Computed values

Task: estimate the DFT (r2SCAN) result for LaYS3 (space group Cmcm).
Answer: static permittivity 18.3

Q: What does mBEEF give for LiTaOsSi (space group F-43m, no. 216)?
A: The hole mass (harmonic mean over directions) is 0.486 m_e.